Calculated properties

## cubic Laves phase HfNi2
hybrid DFT (HSE06) results
near-Fermi-level density of states (DOS, window half-width ≈ 0.2 eV): 0.356 states/eV per atom
Voigt–Reuss–Hill shear modulus: 83.96 GPa
polycrystalline Young's modulus (Hill): 219.1 GPa
C11: 292.5 GPa
C12: 134.7 GPa
C44: 87.51 GPa

## Mg3Pt3Ga2 in Immm, no. 71
MS1 results
near-Fermi-level density of states (DOS, window half-width ≈ 0.2 eV): 0.274 states/eV per atom

## Y6CoBiSb in P-6, no. 174, +2% biaxial strain parallel to (10-10)
DFT (PBEsol) results
remark: doubtful: the average over energy may be far from the value at the Fermi level itself, and can even change the other way
near-Fermi-level density of states (DOS, window half-width ≈ 0.2 eV): 1.292 states/eV per atom

## L10 VRh, +1.12% shear deformation between [110] and [001]
DFT (PBEsol) results
near-Fermi-level density of states (DOS, window half-width ≈ 0.2 eV): 1.077 states/eV per atom
mean Fermi velocity ⟨v_F⟩: 4.427 10⁵ m/s
E_strain: 0.736 meV atom⁻¹
shear stress τ: 1.558 GPa

## La2PtSb2 in P6_3/mmc, no. 194
DFT (PBEsol) results
remark: doubtful: the average over energy may be far from the value at the Fermi level itself, and can even change the other way
near-Fermi-level density of states (DOS, window half-width ≈ 0.2 eV): 0.182 states/eV per atom

## Ga4Sb3N in Pm-3m, no. 221
BEEF-vdW results
remark: doubtful
near-Fermi-level density of states (DOS, window half-width ≈ 0.2 eV): 0.642 states/eV per atom

## LaIrCu in Imma, no. 74
DFT (PBEsol) results
near-Fermi-level density of states (DOS, window half-width ≈ 0.2 eV): 0.495 states/eV per atom

## ordered Mg0.25Zn0.75Pd in P4/mmm, no. 123
r2SCAN+rVV10 results
near-Fermi-level density of states (DOS, window half-width ≈ 0.2 eV): 0.213 states/eV per atom

## Au2Pt7 in P-31m, no. 162, constrained to the Ru2Pt7 lattice
AM05 results
near-Fermi-level density of states (DOS, window half-width ≈ 0.2 eV): 1.244 states/eV per atom

## IrSn in P2_1/c, no. 14
DFT (r2SCAN) results
near-Fermi-level density of states (DOS, window half-width ≈ 0.2 eV): 0.143 states/eV per atom

## Ge2SiC in R-3m, at 0.5 GPa
rev-vdW-DF2 results
near-Fermi-level density of states (DOS, window half-width ≈ 0.2 eV): 0.236 states/eV per atom

## VIr2Co in Pmmn
DFT (r2SCAN) results
near-Fermi-level density of states (DOS, window half-width ≈ 0.2 eV): 0.749 states/eV per atom

## Pt7Al in Fm-3m
DFT-LDA results
remark: doubtful
near-Fermi-level density of states (DOS, window half-width ≈ 0.2 eV): 1.046 states/eV per atom

## PtSi2 in Pnnm, no. 58
rev-vdW-DF2 results
near-Fermi-level density of states (DOS, window half-width ≈ 0.2 eV): 0.341 states/eV per atom
Voigt–Reuss–Hill shear modulus: 73.14 GPa
polycrystalline Young's modulus (Hill): 188.7 GPa
polycrystalline Poisson's ratio ν (Hill average): 0.290
longitudinal sound speed in the polycrystalline material: 5.375 km/s
polycrystalline transverse sound velocity: 2.923 km/s

## niobium monotelluride in P6_3/mmc, no. 194
WC results
near-Fermi-level density of states (DOS, window half-width ≈ 0.2 eV): 0.517 states/eV per atom
mean Fermi velocity ⟨v_F⟩: 3.962 10⁵ m/s

## Ni7Sn in P-6m2, no. 187, -3.6% biaxial strain parallel to (0001)
r2SCAN+rVV10 results
near-Fermi-level density of states (DOS, window half-width ≈ 0.2 eV): 1.111 states/eV per atom
degree of spin polarisation around E_F: -62.91 %
maximum local spin moment: 0.683 μ_B

## NiAgPd2Au2 in P3m1, no. 156, constrained to the NiAgPd2In2 lattice
DFT (PBEsol) results
near-Fermi-level density of states (DOS, window half-width ≈ 0.2 eV): 1.081 states/eV per atom
degree of spin polarisation around E_F: -58.23 %
maximum local spin moment: 0.451 μ_B

## HfTi5Sn4 in P4/m
DFT-LDA results
near-Fermi-level density of states (DOS, window half-width ≈ 0.2 eV): 0.987 states/eV per atom

## ZnSnGePAs in P1, no. 1, -2% biaxial strain parallel to (001)
revTPSS results
near-Fermi-level density of states (DOS, window half-width ≈ 0.2 eV): 0.058 states/eV per atom

## Mg2YIn3 in Cmmm
DFT (PBEsol) results
near-Fermi-level density of states (DOS, window half-width ≈ 0.2 eV): 0.419 states/eV per atom

## UNi4Al in F-43m, no. 216, +3% biaxial strain parallel to (001)
DFT (PBEsol) results
remark: doubtful: the average over energy may be far from the value at the Fermi level itself, and can even change the other way
near-Fermi-level density of states (DOS, window half-width ≈ 0.2 eV): 1.499 states/eV per atom

## ZrTi4Ir in C2/m, +0.75% biaxial strain in the (001) plane
DFT (r2SCAN) results
near-Fermi-level density of states (DOS, window half-width ≈ 0.2 eV): 0.971 states/eV per atom
E_strain: 1.079 meV atom⁻¹
⟨σ_∥⟩ (tension positive): 1.786 GPa

## Cu6BiSn in P-6m2, no. 187
DFT-LDA results
near-Fermi-level density of states (DOS, window half-width ≈ 0.2 eV): 0.287 states/eV per atom

## CoIrNi2Cu2 in C2/m, no. 12, constrained to the CoIrPt2Cu2 lattice
DFT-LDA results
near-Fermi-level density of states (DOS, window half-width ≈ 0.2 eV): 1.300 states/eV per atom
degree of spin polarisation around E_F: -51.58 %
maximum local spin moment: 1.806 μ_B

## MoNi5Al4 in P4/mmm, no. 123, +1.5% biaxial strain in (001), no Poisson relaxation
hybrid DFT (HSE06) results
near-Fermi-level density of states (DOS, window half-width ≈ 0.2 eV): 0.376 states/eV per atom

## La2AlO2 in I4/mmm, on the lattice of La2InO2
hybrid DFT (HSE06) results
near-Fermi-level density of states (DOS, window half-width ≈ 0.2 eV): 0.580 states/eV per atom

## CuHgGe2P3As in P1
BEEF-vdW results
near-Fermi-level density of states (DOS, window half-width ≈ 0.2 eV): 0.484 states/eV per atom

## Ti3Ir2PdZnIn2 in Amm2
DFT (r2SCAN) results
near-Fermi-level density of states (DOS, window half-width ≈ 0.2 eV): 0.493 states/eV per atom

## Sr2Pd3AgBi4 in P-4m2, no. 115
mBEEF results
near-Fermi-level density of states (DOS, window half-width ≈ 0.2 eV): 0.393 states/eV per atom

## anti-CdI2-type Ti2O in P-3m1, +2.25% shear strain between [0001] and [1-100]
GFN1-xTB (tight binding) results
near-Fermi-level density of states (DOS, window half-width ≈ 0.2 eV): 2.312 states/eV per atom
mean Fermi velocity ⟨v_F⟩: 0.791 10⁵ m/s
E_strain: 1.480 meV atom⁻¹
shear stress τ: 1.679 GPa

## TiWN in P4/nmm, no. 129
AM05 results
near-Fermi-level density of states (DOS, window half-width ≈ 0.2 eV): 0.636 states/eV per atom

## Fe4Pt5Ni in P4/mmm, no. 123
optPBE-vdW results
near-Fermi-level density of states (DOS, window half-width ≈ 0.2 eV): 0.911 states/eV per atom
degree of spin polarisation around E_F: -39.11 %
maximum local spin moment: 2.896 μ_B